Calculated properties

hydroxylated, reconstructed tetragonal SrTiO$_{3}$(001) with a SrO termination, twofold Sr-bridging OH and lattice OH, following replacement of 3.3 OH per nm² by Cl, removal of one surface atom as SrCl2(g), periodic surface cell, 1.21 nm² in area | r2SCAN+rVV10 (remark: not checked against measurements; an upper bound) | removal energy (at the easiest site found, with any ligands taken from the surface) 4.41 eV